Calculated properties

compound  case  functional  remark  quadrupole coupling C_Q of ⁶⁷Zn [MHz]
amorphous InGaZnO4 of low density (4.75 g/cm³)  Zn atom (bonded to 4 O; 2.27 Å from the defect) at an O vacancy (charge +2; the missing O was bonded to 2 In and 1 Zn; nearest metals In at 2.2 Å, Zn at 2.3 Å, In at 2.4 Å, Ga at 3.2 Å and In at 3.5 Å)  LAK on r2SCAN geometries  such values missed their lab check; a learned potential made the glass; includes a lasting rearrangement of the glass  42.7